Simulation summary

According to r2SCAN-D4/SMD//B3LYP-D4, Ge-Ge bond oxidation by HO2⁻ in water (Ge cluster model GeH(GeH3)(OH)-GeH3) (3 further explicit waters, etchant at 1 mol/L, one-step oxidation) (remark: this method missed its lab check; the change with temperature is unreliable; ωB97M-V's barriers for Ge and SiGe are far above those from measured etch rates) has a log₁₀(k_TST/s⁻¹) per bond (80 °C, [etchant] = 1 M) of 5.3.

According to TASK on r2SCAN geometries, Si3Ge (P-4m2) with Sb on 0.694% of the Si sites (2.5×10²⁰ cm⁻³) (ordered alloy, periodic array of neutral dopants, site beside 2 Si and 2 Ge, at the undoped r2SCAN lattice, site symmetry mm2, no spin-orbit coupling) (remark: the same calculation in HSE06 missed its lab check; another form is close in energy, and other methods may prefer it) has a m*_opt ∥ c (undoped host, rigid bands, same n) of 0.321 m0 and an optical effective mass perpendicular to the c axis (undoped host, rigid bands, same electron concentration) of 0.557 m0.

According to RPBE on rescaled rev-vdW-DF2 geometries, Co/Si-terminated CoSi2(110) with H in a subsurface interstitial position (1.2 H atoms/nm², most stable site up to 2.15 Å deep) (remark: the same calculation in rev-vdW-DF2 missed its lab check on pure metals) has a H solution energy relative to half a gas-phase H2 molecule (negative if exothermic) of 0.89 eV and a ΔE relative to on-surface H of 1.01 eV.

According to DFT (LDA), rutile TiO2 with 2 Al for Ti and 1 O vacancy in 8 formula units (lowest arrangement found, (001) film at -1% biaxial strain, space group Cm, the ideal rutile cell's axes a ≤ b) (remark: not checked against measurements; undoped rutile TiO2 comes out much too soft; includes local shifts around the defects) has an average polar displacement of Ti along a of 0.029 angstrom, an average polar displacement of Ti along b of 0.029 angstrom, a c component of the average Ti polar displacement of 0.042 angstrom and a P_ionic from formal oxidation states of 10.7 μC/cm2.